compound  space group  method  remark  CsNaH2O2–CsLiH2O2 mixing energy (Pm endmembers as reference) [meV per atom]
ordered Cs0.5Na0.25Li0.25HO  Cm, no. 8  DFT (PBE)  doubtful: it includes the strain energy of another functional's geometry  -2.532